With ωB97M-V//r2SCAN+rVV10, we obtain for the reaction O-H* + HfCl4 → O-HfCl3* + HCl at a full inhibitor layer of 1,2,4-triazole (bound by triazole + OH* → C2H2N3* + H2O; 4.2 per nm²) on amorphous HfO2 with 6.7 OH/nm² (1.19 nm² periodic slab model) (remark: not checked against measurements; from a constrained structure, not a true saddle; one patch of a glass that a learned potential made) an apparent activation energy relative to the separated reactants of 1.31 eV, an activation energy from the adsorbed state of 2.83 eV and an inhibitor-induced shift in transition-state energy (inhibited minus uninhibited surface, each at its best site) of 2.92 eV.
With optB88-vdW//r2SCAN+rVV10, we obtain for the reaction MoCl5 → MoCl4* + Cl* at a full inhibitor layer of CF3C2H4SH (bound by CF3C2H4SH → C3H4SF3* + ½ H2; 5.6 per nm²), less one molecule per cell, on pristine (100) surface of TiN (1.78 nm² periodic slab model) (remark: not checked against measurements; a product has no bond to the surface, and might desorb) a ΔE_rxn (separated reactants → adsorbed products) of -1.02 eV.
Calculations on the reaction O-H* + Mn(EtCp)2 → O-Mn(EtCp)* + EtCpH (Mn(EtCp)2 = bis(ethylcyclopentadienyl)manganese) on methyl-terminated amorphous SiO2 with residual OH (2.8 Si-CH3 and 1.4 OH per nm²), a model of SiOCH (1.45 nm² periodic slab model) with r2SCAN+rVV10 (remark: one patch of a glass that a learned potential made; the slab may have a lower form) yield a ΔE_ZPE of the transition state with respect to the isolated reactants of -0.09 eV.
Calculations on the reaction Ru(tmm)(CO)3 → Ru(tmm)(CO)2* + CO* (Ru(tmm)(CO)3 = tricarbonyl(trimethylenemethane)ruthenium) at a full inhibitor layer of hexafluoroacetylacetone (enol) (bound by Hhfac → C5HO2F6* + ½ H2; 2.7 per nm²) on bare Cu(111) (1.48 nm² cell, gas at 10 Pa) with transition-state theory on r2SCAN+rVV10 (remark: not checked against measurements; a higher saddle may lie on the way; a product has no bond to the surface, and might desorb; from a constrained structure, not a true saddle; the inhibitors move aside, over an unknown barrier; with estimated vibrations) yield a log10 of the backward rate constant (s⁻¹) at 250 °C of 5.4.